Within SG4, RhNiV2 in #63 (remark: doubtful: it includes the strain energy of another functional's geometry) is found to have a ΔE_mix vs. Cmmm VRh and Cmmm VNi of 12.05 meV per atom.